Computed values

With harmonic transition-state theory on optB88-vdW//rev-vdW-DF2, we obtain for CO2(ads) → CO(ads) + O(ads) on tetragonal MoSi2(112) (Si termination, O precoverage 7.3 nm⁻²) (1.24 nm² cell) (remark: the same calculation in rev-vdW-DF2 missed its lab check on clean surfaces' barriers; the layer has a lower arrangement that the search missed; the surface itself rearranges; counts from the reactant's rearranged layer; the top may be too high, as its layer is in a higher form than the reactant's; may include a further rebuilding of the surface; any barrier to entering the layer is left out; only an estimate, as no saddle converged) a log10(reaction probability per collision from the gas) at 300 °C, site blocking by the layer ignored of -3.8.
With harmonic transition-state theory on RPBE//rev-vdW-DF2, we obtain for the reaction Rh(C2H4)2(acac)* → Rh(CH3C(O)CHC(CH2)O)(C2H4)2* + H* on Rh(111) precovered with 11.4 Al per nm² (1.57 nm² cell, acac: acetylacetonate) (remark: the layer has a lower arrangement that the search missed; the barrier may be far too high, as the path may not begin at the reactant's lowest pose; the surface itself rearranges; the search may have missed a lower arrangement of the layer; may be too fast, as any rise to the separated fragments isn't counted) a reactive sticking coefficient at 300 °C (log10) of -1.3.